DFT results

Within r2SCAN meta-GGA, a neutral Cr vacancy in spinel CuCr2Se4 (Cr-rich) (remark: ends as Cu on Cr's site, 4.3 Å from a vacancy of Cu) is found to have a formation enthalpy of 3.61 eV. Within r2SCAN meta-GGA, a neutral Zr vacancy in Ca2Zr7O16 (space group R-3) (18f (0.0, 0.37, 0.89), under zirconium-rich growth conditions) is found to have a formation enthalpy of 14.38 eV. Within r²SCAN+rVV10, a neutral In vacancy in In2AsP (space group P-4m2) (In-rich) (remark: ends as As on In's site beside a vacancy of As) is found to have a formation enthalpy of 3.56 eV. A neutral Pt vacancy in VPt3 (space group Pm-3m) (Pt-rich) was studied in r2SCAN meta-GGA (remark: ends as V on Pt's site, 4.8 Å from a vacancy of V), where its formation enthalpy equals 1.60 eV. A neutral Pm vacancy in PmTh2Pd (space group Cmcm) (Pm-rich) was studied in r2SCAN meta-GGA (remark: ends as Th on Pm's site beside a vacancy of Th), where its formation enthalpy equals 2.32 eV. A neutral Al vacancy in Au2TiAl (space group Fm-3m) (Al-rich) was studied in r2SCAN meta-GGA (remark: ends as Ti on Al's site beside a vacancy of Ti), where its formation enthalpy equals 0.85 eV. A neutral Ba vacancy in BaFe2OS2 (space group Pmmn) (Ba-rich) was studied in r2SCAN meta-GGA, where its formation enthalpy equals 4.17 eV. A neutral Si vacancy in 6H-SiC (space group P63mc) (site 2a at 0 0 0, Si-rich) was studied in r2SCAN meta-GGA, where its formation enthalpy equals 7.55 eV. Within r2SCAN meta-GGA, a neutral Ga vacancy in Hf6NiGa2 (space group P-62m) (Ga-rich) (remark: ends as Ni on Ga's site, 4.8 Å from a vacancy of Ni) is found to have a formation enthalpy of 3.03 eV. Within r2SCAN meta-GGA, a neutral Sb vacancy in Zr5GeSb3 (space group P63/mcm) (Sb-rich) (remark: ends as Ge on Sb's site beside a vacancy of Ge) is found to have a formation enthalpy of 1.21 eV. A neutral Mg vacancy in schafarzikite-type MgSb2O4 (Mg-rich) was studied in r2SCAN meta-GGA (remark: ends as Sb on Mg's site beside a vacancy of Sb), where its formation enthalpy equals 6.53 eV. A neutral Be vacancy in Cu2BeSiS4 (space group I-42m) (Be-rich) was studied in r2SCAN meta-GGA (remark: ends as Cu on Be's site beside a vacancy of Cu), where its formation enthalpy equals 1.94 eV. Within r2SCAN meta-GGA, a neutral Ba vacancy in BaSrTa2O7 (space group Immm) (Ba-rich) (remark: ends as Sr on Ba's site, 4.8 Å from a vacancy of Sr) is found to have a formation enthalpy of 9.86 eV. Within r2SCAN meta-GGA, a neutral Ru vacancy in gadolinium ruthenate (space group Fd-3m) (Ru-rich) (remark: ends as Gd on Ru's site beside a vacancy of Gd) is found to have a formation enthalpy of 3.59 eV. A neutral Pt vacancy in L10 CoPt (space group P4/mmm) (Pt-rich) was studied in r2SCAN meta-GGA (remark: ends as Co on Pt's site, 4.6 Å from a vacancy of Co), where its formation enthalpy equals 1.78 eV. Within r2SCAN meta-GGA, a neutral Sc vacancy in ScNiC2 (space group P4/nmm) (Sc-rich) (remark: ends as Ni on Sc's site beside a vacancy of Ni) is found to have a formation enthalpy of 4.90 eV. Within r2SCAN meta-GGA, a neutral Sn vacancy in rutile tin dioxide (Sn-rich) is found to have a formation enthalpy of 12.45 eV. A neutral Ru vacancy in pyrochlore terbium ruthenate (Ru-rich) was studied in r2SCAN meta-GGA (remark: ends as Tb on Ru's site beside a vacancy of Tb), where its formation enthalpy equals 3.91 eV. A neutral Si vacancy in X1-LSO (Si-rich) was studied in r2SCAN meta-GGA, where its formation enthalpy equals 12.57 eV. Within r2SCAN meta-GGA, a neutral Mg vacancy in CaMg2Ni9 (space group R-3m) (Mg-rich) (remark: ends as Ni on Mg's site, 4.4 Å from a vacancy of Ni) is found to have a formation enthalpy of 2.28 eV. Within r2SCAN meta-GGA, a neutral Sn vacancy in Zr5ZnSn3 (space group P63/mcm) (Sn-rich) (remark: ends as Zn on Sn's site beside a vacancy of Zn) is found to have a formation enthalpy of 2.52 eV. Within r2SCAN meta-GGA, a neutral Zr vacancy in c-zirconium(IV) nitride (Zr-rich) is found to have a formation enthalpy of 8.53 eV. A neutral Ta vacancy in FeTaTe3 (space group P2_1/m) (Ta-rich) was studied in r²SCAN+rVV10 (remark: ends as Fe on Ta's site beside a vacancy of Fe), where its formation enthalpy equals 2.02 eV. A neutral Al vacancy in chalcopyrite copper aluminum diselenide (Al-rich) was studied in r2SCAN meta-GGA (remark: ends as Cu on Al's site beside a vacancy of Cu), where its formation enthalpy equals 2.74 eV.